Simulation summary

We ran r²SCAN on KLiSi2O5 (P21) and found that its density is 2.48 g/cm³ and its cohesive energy is 5.67 eV/atom.

We ran r2SCAN+D4 on AlI2Br (C2/m) and found that its density is 3.61 g/cm³ and its energy above competing phases is 10 meV/atom.

When Mn3Ca2O8 (C2/m) is calculated with r2SCAN+U, the density is 4.13 g/cm³.

In experiments on Pb3O4 (minium, P42/mbc), the density is 8.926 g/cm³ (X-ray density). In experiments on Pb3O4 (tetragonal, P42/mbc), the cohesive energy is 3.3927 eV per atom (0 K). We ran r2SCAN+rVV10 on Pb3O4 (Pbam) and found that its density is 9.85 g/cm³, its energy above competing phases is 34 meV/atom and its cohesive energy is 4.12 eV/atom.

When InTlRb2Br6 (Fm-3m) is calculated with r2SCAN+rVV10, the density is 4.29 g/cm³ and the cohesive energy is 2.92 eV/atom.

When NaAsTe2 (C2/c) is calculated with r²SCAN, the density is 4.63 g/cm³, the energy above competing phases is 19 meV/atom and the cohesive energy is 2.56 eV/atom.

In experiments on Na5Al3F14 (P4/mnc), the density is 3 g/cm³ (chiolite, measured specific gravity). We ran r2SCAN+rVV10 on Na5Al3F14 (P4/mnc) and found that its density is 3.12 g/cm³, its energy above competing phases is -4 meV/atom and its cohesive energy is 4.89 eV/atom.

We ran PBE on BeTa2B6 (P6/mmm) and found that its density is 9.28 g/cm³, its energy above competing phases is 59 meV/atom, its cohesive energy is 6.77 eV/atom and its states at Fermi level is 0.18 per eV per atom.

Measurements on P4S4 (α, C2/c) find a density of 2.26 g/cm³. When tetraphosphorus tetrasulfide (Cmc21) is calculated with r2SCAN+D4, the density is 2.02 g/cm³.

We ran r2SCAN+U on TcFeF7 (Cm) and found that its density is 3.73 g/cm³ and its energy above competing phases is 63 meV/atom.

We ran r²SCAN on Ba2CuTeO6 (C2/m) and found that its density is 6.58 g/cm³, its energy above competing phases is -19 meV/atom and its cohesive energy is 4.73 eV/atom.

We ran PBE on CrB3O6 (Ibam) and found that its density is 3.60 g/cm³ and its cohesive energy is 6.42 eV/atom.

When CoFe2As (P4/mmm) is calculated with r²SCAN, the density is 8.15 g/cm³, the energy above competing phases is 172 meV/atom, the cohesive energy is 4.24 eV/atom and the states at Fermi level is 0.78 per eV per atom.

When AuMgLiC4 (C2) is calculated with r²SCAN, the density is 4.05 g/cm³, the energy above competing phases is 525 meV/atom and the cohesive energy is 5.00 eV/atom.

When Cu2CaO2 (I41/amd) is calculated with PBE, the density is 4.86 g/cm³, the energy above competing phases is 38 meV/atom and the cohesive energy is 4.42 eV/atom.

When MnHgAgI5 (P21) is calculated with r2SCAN+rVV10, the density is 5.84 g/cm³, the energy above competing phases is 74 meV/atom and the cohesive energy is 2.25 eV/atom.

When K3As7 (R-3) is calculated with r2SCAN+rVV10, the density is 3.22 g/cm³, the energy above competing phases is 11 meV/atom and the cohesive energy is 2.83 eV/atom.

We ran r2SCAN+rVV10 on Bi2Ca2Ra (P-3m1) and found that its density is 5.77 g/cm³, its energy above competing phases is -28 meV/atom and its cohesive energy is 3.33 eV/atom.

We ran r²SCAN on Al2BeCo3 (P-3m1) and found that its density is 6.36 g/cm³, its energy above competing phases is 31 meV/atom, its cohesive energy is 4.58 eV/atom and its states at Fermi level is 0.26 per eV per atom.

When VGeSi (P3212) is calculated with r²SCAN, the density is 6.24 g/cm³, the energy above competing phases is 109 meV/atom, the cohesive energy is 4.67 eV/atom and the states at Fermi level is 0.44 per eV per atom.

We ran r2SCAN+rVV10 on TlPaSe3 (P63mc) and found that its density is 6.83 g/cm³ and its cohesive energy is 4.56 eV/atom.

When LaLiO2 (Pnma) is calculated with PBE, the density is 4.97 g/cm³, the energy above competing phases is 21 meV/atom and the cohesive energy is 5.83 eV/atom.

We ran r2SCAN+rVV10 on ZnCu2O3 (F222) and found that its density is 6.05 g/cm³, its energy above competing phases is 38 meV/atom and its cohesive energy is 4.13 eV/atom.

We ran r²SCAN on Pt10Na3Si5 (R32) and found that its density is 11.77 g/cm³, its energy above competing phases is -17 meV/atom, its cohesive energy is 5.35 eV/atom and its states at Fermi level is 0.35 per eV per atom.

When SrAu2Sn2 (P4/nmm) is calculated with r²SCAN, the density is 9.48 g/cm³, the energy above competing phases is -39 meV/atom, the cohesive energy is 3.62 eV/atom and the states at Fermi level is 0.36 per eV per atom.

We ran r2SCAN+D4 on BiAg3S3 (R3m) and found that its density is 6.96 g/cm³ and its energy above competing phases is 44 meV/atom.

We ran rev-vdW-DF2 on Ta2PtS6 (C2/m) and found that its density is 7.46 g/cm³, its energy above competing phases is 45 meV/atom and its states at Fermi level is 0.05 per eV per atom.

When HfLa2SeS4 (Pmc21) is calculated with r2SCAN+rVV10, the density is 6.01 g/cm³, the energy above competing phases is 26 meV/atom and the cohesive energy is 6.01 eV/atom.

When PaRbCsF7 (P2/c) is calculated with r2SCAN+rVV10, the density is 4.68 g/cm³, the energy above competing phases is 57 meV/atom and the cohesive energy is 5.22 eV/atom.

Experiment gives PdK2P2 (Cmcm) a density of 3.142 g/cm³ (K2PdAs2 type, X-ray). We ran r2SCAN+rVV10 on PdK2P2 (Cmcm) and found that its density is 3.41 g/cm³, its energy above competing phases is 198 meV/atom, its cohesive energy is 3.10 eV/atom and its states at Fermi level is 0.53 per eV per atom.

We ran r²SCAN on GaCd2CuTe4 (I-42m) and found that its density is 5.79 g/cm³, its energy above competing phases is 25 meV/atom and its cohesive energy is 2.68 eV/atom.

We ran PBE on CrGd2S4 (I-42d) and found that its density is 4.76 g/cm³, its energy above competing phases is 97 meV/atom and its cohesive energy is 4.97 eV/atom.